First-principles data

- (100) LiF, reaction Li(acnac)* → Li vacancy + Li(acnac)(g) (acnac = 4-iminopent-2-en-2-olate) at a top Li atom (originally bonded to 5 F), 1.18 nm² slab cell: r²SCAN+rVV10 (remark: not checked against measurements) ΔE_des of the etch product 2.42 eV
- sphalerite (SZn), interstitial Mn: DD-RSH-CAM (remark: a lower state may be missing; this method missed its lab check on levels) no-phonon line energy for hole trapping by the defect in charge state +1 3.31 eV, relaxation energy for hole capture in charge state +1 1.14 eV, average phonon energy for hole capture in charge state +1 25 meV, lower-bound estimate of the Huang–Rhys parameter S for hole trapping in charge state +1 45.3, classical barrier height E_b for nonradiative h⁺ capture at q = +1 1.03 eV, vertical emission energy for radiative hole capture by the +1 state 2.17 eV
- combined attack of HF and H3O⁺ on a ZrF3-OZr(OH)3 cluster representing ZrO2 with Zr–O bond rupture in aqueous medium, route starting with metal binding of the new group, in 1 M pre-associated etchant with 3 extra explicit solvent waters: r²SCAN-D4/SMD//B3LYP-D4 (remark: this method missed its lab check; includes the metal's uptake of water; the metal may hold too few waters; forms with a further bridge, which can be much lower, were left out) ΔG‡(TS1) vs. separated reactants (Zr–F formation + H transfer, 25 °C) -95.0 kJ mol⁻¹, Gibbs free energy of the intermediate (bond intact, new non-water ligand on the metal) relative to the separated reactants at 25 °C -159.2 kJ mol⁻¹, Gibbs free energy change ΔG on going from the separated reactants to the second TS (Zr–O scission) at 25 °C -120.5 kJ mol⁻¹
- amorphous In-Ga-Zn-O (In:Ga:Zn = 10:1:1), O atom (bonded to 4 In; 3.35 Å from the defect) at an O vacancy (charge +2; the missing O was bonded to 4 In; nearest metals In at 2.1 Å, In at 2.2 Å, In at 2.5 Å, In at 2.7 Å and In at 3.0 Å): HSE06 on r²SCAN geometries (remark: such values missed their lab check; a learned potential made the glass; includes a lasting rearrangement of the glass) ¹⁷O quadrupolar coupling constant C_Q 2.06 MHz
- a 6-atom Mn cluster on α-cristobalite SiO2(101) with 4.9 F per nm², lowest form found, unreacted with the surface: HSE06+D3(BJ)//r²SCAN+rVV10 (remark: the same calculation in r2SCAN+rVV10 missed its lab check; rests on an intact structure that is metastable against reacting with the surface; its magnetic state differs between methods) E_b = [n E_adatom/slab − E_cluster/slab − (n − 1) E_slab]/n 0.65 eV, per-atom atomization energy of the supported cluster, to free atoms and the bare surface 0.96 eV, energy cost of dividing into two surface-bound clusters with 4 and 2 atoms 1.71 eV
- Al2MgO4 spinel (Fd-3m), Pd incorporated on the Mg sublattice: hybrid DFT (HSE06) d_NN(Pd–O) at q = +2 1.89 Å, Pd displacement from the ideal lattice site, charge state +2 0.12 Å, d_NN(Pd–O) at q = +1 1.99 Å, Pd displacement from the ideal lattice site, charge state +1 0.00 Å, d_NN(Pd–O) at q = 0 2.05 Å, Pd displacement from the ideal lattice site, charge state 0 0.07 Å
- aqueous cleavage of the Si-O bond of SiF-O at a bridgehead of the cage Si(OSiH2O)3SiH (a cluster model of SiO2) by HF with H3O⁺, 3 additional explicit water molecules, 1 M preassociated etchant, associative pathway: LC-ωPBE-D3(BJ)/SMD//B3LYP-D4 (remark: this method missed its lab check; in ωB97M-V/SMD it lies below a neighboring minimum, so is no barrier from that side) ΔG‡(TS2, H transfer) measured from the separated reactants at 25 °C 50.8 kJ mol⁻¹, ΔG(separated reactants → Si-O cleavage TS3) at 25 °C 53.6 kJ mol⁻¹
- W interstitial in a-Si3N4, defect charge +1, energetically preferred site of each cell, arithmetic mean over cells: DFT (r2SCAN) (remark: this method missed its lab check; a learned potential made the glass; the guest binds to a flaw of the glass in some cells) first-neighbour distance of the W atom 2.00 Å
- TiTaN2 (I41/amd), H migration by the interstitial mechanism: r²SCAN+rVV10 on rescaled r²SCAN geometries (remark: not checked against measurements; the real crystal is probably full of vacancies, unlike this ideal one; by separate channels that join only at a higher energy) E_m in the (001) plane (w/o ZPE) 0.80 eV, ZPE-corrected (001) in-plane migration barrier (ZPE from r2SCAN) 0.69 eV
- CH2CHCC* → CHCHCC* + H* on Al/Ru-terminated RuAl(110): harmonic transition-state theory on RPBE//rev-vdW-DF2 log10 of the forward rate constant in s⁻¹ at 200 °C 11.7, log10 of the forward rate constant in s⁻¹ at 300 °C 12.0, log10 of the forward rate constant in s⁻¹ at 400 °C 12.2, log10 of the reverse rate constant in s⁻¹ at 300 °C, per site at unit coverages 8.6
- Si2V (P6_222), free-standing 0.41 nm thick (10-11) film, 9-layer slab, Si-terminated on both sides, outermost Si–Si interlayer spacing 0.60 Å before relaxation: DFT (r2SCAN) (remark: magnetic here, unlike the bulk, perhaps spuriously) optimized spacing between layers 1 and 2, counted from the top surface 0.130 Å, optimized spacing between layers 2 and 3, counted from the top surface 0.524 Å, optimized spacing between layers 3 and 4, counted from the top surface 0.285 Å
- amorphous In-Ga-Zn oxide (In:Ga:Zn = 2:1:1), O atom (of those within 4 Å) whose 1s level changes most at an O vacancy holding one H (charge -1; with two electrons trapped on metals): r²SCAN ΔSCF (remark: not checked against measurements; a learned potential made the glass; without the cell's charged background, about 0.2 eV higher per unit of positive charge; most sites may ionize in a larger cell; some sites aren't minima in HSE06; some sites include a lasting rearrangement of the glass; most sites are probably less stable than at charge +1) mean core-level binding-energy shift ΔE_B of O 1s (3 sites bonded to 3 In and 1 Zn, zero at the O average of the defect-free film) -0.34 eV, average O 1s binding energy shift of the 5 O atoms coordinated by 1 In, 1 Ga and 1 Zn, with respect to the O average in the defect-free film -0.32 eV
- oxygen interstitial near the interface between orthorhombic Hf0.5Zr0.5O2(100) and amorphous SiO2, 3.0 Å into the orthorhombic Hf0.5Zr0.5O2 from interface 2, bonded to 1 Hf + 2 Zr at charge +1, bonded to 1 Hf + 2 Zr at charge -2, Fermi level at the VBM of orthorhombic Hf0.5Zr0.5O2, against O2 molecules: hybrid DFT (HSE06) (remark: one site in one model; includes a wider rearrangement of the stack; the defect moves or rebonds away from this site; its depth differs with its charge; not checked against measurements) E_form(q = +1) -0.14 eV
- Ag interstitial in a-Ni60Nb40, optimized from starting points in the largest free-volume pockets, avg. over sites: DFT (r2SCAN) (remark: not checked against measurements; a learned potential made the glass) solution energy relative to bulk Ag 1.45 eV
- HfZrO4 (Pc), Al on Zr's site next to F on O's site, polar orthorhombic phase, Hf and Zr in alternate (001) planes, charge -1, spin 1/2, on the O site with 1 Hf and 2 Zr at a mean 2.11 Å, about C1 symmetry, nucleus: Zr with 7 O at 2.06 to 2.29 Å, 3.49 Å from the atom with the most spin: r²SCAN on HSE06 geometries (remark: hardly checked against measurements for such a metal; the orbital term is left out, and may be large; the isotropic part lacks core polarization; in a test radical the isotropic part was over 25% off the all-electron value) ⁹¹Zr anisotropic hyperfine coupling constant b (A∥ = a + 2b) -2.06 MHz
- TaN (P-62m), Br trapped at a vacancy of N: RPBE on rescaled r²SCAN geometries (remark: not checked against measurements; the small cell strains the interstitial, raising its energy) log₁₀ c_v for 50% Br trapping at 100 °C (c_v in vacancies per host atom) -43.7, log₁₀ c_v for 50% Br trapping at 400 °C (c_v in vacancies per host atom) -24.2, log₁₀ c_v for 50% Br trapping at 800 °C (c_v in vacancies per host atom) -15.2